GGA-PBEsol predicts that an atomic F adsorbate on the (111)-oriented surface of Cu (Fm-3m, #225) (unreconstructed stepped (332) surface, 11.7 Å wide terraces, close-packed B steps with triangular microfacets, F adsorbed in hcp hollows at the step every 7.6 Å, each bound to 1 edge Cu and 2 terrace Cu) (remark: not checked against measurements; on a coarse k-mesh; may be a saddle) has an energy relative to the most stable step site of 0.29 eV.

HSE gives an Os_i center in Si (charge 0, spin 1, about Td symmetry, nucleus: Si with 4 Si at 2.32 to 2.39 Å and 1 Os at 2.45 Å, 2.45 Å from the atom with the most spin, mean of 4 alike) a net unpaired spin inside the atomic Voronoi polyhedron of 0.148 electrons, a site-projected net spin of s character (PAW sphere) of 0.004 electrons, an atomic p spin population ρ_p (PAW sphere) of 0.060 electrons and a d contribution to the site's PAW-sphere spin magnetisation of -0.001 electrons.

HSE predicts that interstitial F in bixbyite In2O3 (Ia-3) (charge 0, spin 1/2, about C1 symmetry, nucleus: In with 6 O at 2.10 to 2.23 Å, 2.11 Å from the atom with the most spin) (remark: the isotropic part lacks core polarization) has an A_iso(¹¹⁵In) of -117 MHz and a ¹¹⁵In dipolar hyperfine coupling T (A∥ = A_iso + 2T) of -1.18 MHz.

HISS predicts that a substitutional nitrogen impurity (N_O) in amorphous InGaZnO4 (O site originally coordinated by Ga (1.81 Å), Zn (2.00 Å) and In (2.10 Å)) (remark: a learned potential made the glass; not checked against measurements, and a related check on crystals missed; a single hole may be bound too weakly; one site in one model) has a donor level (1+/0) below E_c of 1.00 eV, an acceptor level (0/1-) below E_c of 0.98 eV, a donor level (1+/0) above E_v of 2.25 eV and an acceptor level (0/1-) above E_v of 2.28 eV.

PBE0-D3(BJ)//ωB97X-D3(BJ) gives the gas-phase dissociative ionization e⁻ + COBr2 → COBr⁺ + Br + 2 e⁻ (remark: not checked against measurements) a thermochemical threshold at 0 K of 10.86 eV.

r2SCAN+rVV10//rev-vdW-DF2 gives CH2C(O)CHCCHC on Rh(111) (remark: the same calculation in rev-vdW-DF2 missed its lab check; the slab's lower magnetic state isn't used) an energy of formation from CH4(g), H2O(g) and H2(g) of 6.55 eV.

GGA-PBEsol predicts that polar orthorhombic (Pca21) HfO2 with Lu on 6.25% of the cation sites and compensating vacancies on 1.56% of the O sites (stress-free, one quasi-random Hf30Lu2O63 cell) (remark: not checked against measurements) has an a lattice parameter of 5.236 Å, a unit-cell parameter b of 5.028 Å and a c of 5.065 Å.

HSE06-D3//r2SCAN+rVV10 predicts that AlMe2Cl adsorbed on GaN(10-10), with one F on each top Ga and one H on each top N (molecular adsorption, coverage 1.01 nm⁻²) (remark: not checked against measurements; counts from the monomer, though the vapour can be largely dimers; at best metastable, as a reacted form is lower in r2SCAN+rVV10) has an E_ad (negative values indicate attraction to the surface) of -1.43 eV.